[r²SCAN+SOC] AgCdSn [I4mm, tetragonal]: density of states within about 0.2 eV of the Fermi energy = 0.369 states/eV per atom
[r2SCAN] Nb5Ag [Cmmm], +3% uniaxial strain along [100]: density of states within about 0.2 eV of the Fermi energy = 0.902 states/eV per atom, E_strain = 6.271 meV per atom, σ_uniaxial (tensile > 0) = 3.325 GPa
[r²SCAN+D3(BJ)-ATM] NbCu2Al [P63/mmc, hexagonal]: density of states within about 0.2 eV of the Fermi energy = 0.289 states/eV per atom
[LDA] AlB3NAs3 [Pm]: density of states within about 0.2 eV of the Fermi energy = 0.227 states/eV per atom
[LDA] YRuGa [P-62m], on the lattice of ScRuGa: density of states within about 0.2 eV of the Fermi energy = 0.632 states/eV per atom
[r²SCAN-L] PtPdAl2 [Fm-3m, cubic]: density of states within about 0.2 eV of the Fermi energy = 0.323 states/eV per atom, avg. Fermi velocity v_F = 9.933 10⁵ m/s
[rMS-RPBEl] Al3BN2P2 [P3m1]: density of states within about 0.2 eV of the Fermi energy = 0.039 states/eV per atom
[HSE06] Ti4GaSiN2 [P-6m2, hexagonal]: density of states within about 0.2 eV of the Fermi energy = 0.373 states/eV per atom
[r2SCAN] HfMoSi2C4 [P3m1, trigonal], +1% biaxial strain in the (0001) plane (remark: doubtful: the average over energy may be far from the value at the Fermi level itself, and can even change the other way): density of states within about 0.2 eV of the Fermi energy = 0.322 states/eV per atom
[HSE06] In3AlSb2As2 [R3m, rhombohedral], +2.4% biaxial strain in the (0001) plane, other dimensions held: density of states within about 0.2 eV of the Fermi energy = 0.026 states/eV per atom, E_strain = 12.74 meV per atom, mean in-plane stress σ_∥ (positive = tensile) = 2.667 GPa
[HSE06] ZrNb3C3 [R3m, rhombohedral] (remark: doubtful: the average over energy may be far from the value at the Fermi level itself, and can even change the other way): density of states within about 0.2 eV of the Fermi energy = 0.575 states/eV per atom
[PBEsol] ZrTe4 [P4/mcc], on the lattice of TiTe4: density of states within about 0.2 eV of the Fermi energy = 0.277 states/eV per atom
[r2SCAN] Nb4C2SiSn [P-6m2, hexagonal], on the lattice of Hf4C2SiSn: density of states within about 0.2 eV of the Fermi energy = 0.518 states/eV per atom
[HISS] TiW2NbC4 [Pmm2, orthorhombic]: density of states within about 0.2 eV of the Fermi energy = 0.293 states/eV per atom
[LDA] NiCo2Si3 [P4/mmm, tetragonal]: density of states within about 0.2 eV of the Fermi energy = 0.652 states/eV per atom
[HSE06+D3(BJ)] Ti3S3Se2Te [R3, rhombohedral], +2.4% uniaxial strain along [0001]: density of states within about 0.2 eV of the Fermi energy = 0.156 states/eV per atom, E_strain = 1.917 meV per atom, σ_uniaxial (tensile > 0) = 1.229 GPa
[r²SCAN+rVV10] RhP [Pnma], on the lattice of CoP: density of states within about 0.2 eV of the Fermi energy = 0.272 states/eV per atom
[GAM] RhPt3Zn4 [P4/mmm, tetragonal]: density of states within about 0.2 eV of the Fermi energy = 0.224 states/eV per atom
[vdW-DF3-opt1] GaAl3N3As [R3m, rhombohedral]: density of states within about 0.2 eV of the Fermi energy = 0.167 states/eV per atom
[r²SCAN+rVV10] CaCuNiGa2 [I-4m2, tetragonal]: density of states within about 0.2 eV of the Fermi energy = 0.504 states/eV per atom
[HSE06] HfTaF6 [Fm-3m, cubic], on the lattice of HfVF6 (remark: doubtful: a missing or small moment may come from starting with too little spin, or none): density of states within about 0.2 eV of the Fermi energy = 0.852 states/eV per atom
[rev-vdW-DF2] Y2TiInN [P4/mmm, tetragonal], on the lattice of Y2HfInN: density of states within about 0.2 eV of the Fermi energy = 0.657 states/eV per atom, spin polarization near E_F = 23.86 %, highest spin magnetic moment among all atomic sites = 0.779 μB
[r2SCAN] MnPd2 [C2/m, monoclinic] (remark: not the ground state): density of states within about 0.2 eV of the Fermi energy = 0.367 states/eV per atom, spin polarization near E_F = -24.16 %, highest spin magnetic moment among all atomic sites = 4.259 μB [lab value: MnPd2 (orthorhombic, Pnma): ordered moment = 4 μB (powder, for Mn, sample with 32 at% Mn, neutron diffraction)]
[MS1] SrHf2Pt2 [I4/mmm, tetragonal]: density of states within about 0.2 eV of the Fermi energy = 0.568 states/eV per atom
[HSE06] Sc3SeS2 [Immm, orthorhombic]: density of states within about 0.2 eV of the Fermi energy = 0.411 states/eV per atom, VRH shear modulus G = 54.21 GPa, Young's modulus E in the Hill approximation = 137.9 GPa, Voigt-Reuss-Hill Poisson ratio ν_VRH = 0.272, polycrystalline longitudinal sound velocity = 6.424 km/s, polycrystalline transverse sound velocity = 3.595 km/s
[PBEsol] BaLa2Fe [R3m, rhombohedral]: density of states within about 0.2 eV of the Fermi energy = 0.931 states/eV per atom, avg. Fermi velocity v_F = 2.392 10⁵ m/s
[optB88-vdW] CoAsS [Pmn21, orthorhombic], +2.4% shear strain between [010] and [001]: density of states within about 0.2 eV of the Fermi energy = 0.101 states/eV per atom, E_strain = 3.164 meV per atom, τ = 2.797 GPa
[PBEsol] Mg3Sc3Pt2 [P-62m, hexagonal] (remark: doubtful): density of states within about 0.2 eV of the Fermi energy = 0.729 states/eV per atom
[HSE06+D3(BJ)] WTaS2Se2 [P-6m2, hexagonal]: density of states within about 0.2 eV of the Fermi energy = 0.338 states/eV per atom, VRH shear modulus G = 45.94 GPa, Young's modulus E in the Hill approximation = 113.3 GPa, single-crystal elastic constant C11 = 222.8 GPa, single-crystal elastic constant C12 = 68.35 GPa, single-crystal elastic constant C13 = 10.63 GPa
[WC] TiNiSi4 [P4/mmm, tetragonal], +1.6% biaxial strain in the (100) plane: density of states within about 0.2 eV of the Fermi energy = 0.363 states/eV per atom
[PBEsol] TiGeSi [C2/m, monoclinic]: density of states within about 0.2 eV of the Fermi energy = 0.516 states/eV per atom, orientationally averaged ρλ figure of merit = 9.666 10⁻¹⁶ Ω m²
[SCAN] Pb4GeSn3 [P-43m, cubic]: density of states within about 0.2 eV of the Fermi energy = 0.177 states/eV per atom